First-principles data

Compound & System & Method & Remark & Interatomic distance between the reacting hydrogen and oxygen atoms at the transition state [Å] & Interatomic distance between the reacting oxygen and carbon atoms at the transition state [Å] & Interatomic distance between the reacting carbon and hydrogen atoms at the transition state [Å] \\
\hline
methylated a-SiO$_{2}$ representing SiOCH, with surface densities of 2.8 nm⁻² for Si-CH$_{3}$ and 1.4 nm⁻² for OH & reaction C-H* + RuO4 → C-(RuO4·H)* at a full inhibitor layer of butyl(dimethylamino)dimethylsilane (bound by SiMe2(nBu)(NMe2) + H* → SiC6H15* + C2H7N; 0.7 per nm²), lateral cell area: 1.45 nm² & r²SCAN+rVV10 & one patch of a glass that a learned potential made; the slab may have a lower form & 1.14 & 2.31 & 1.45 \\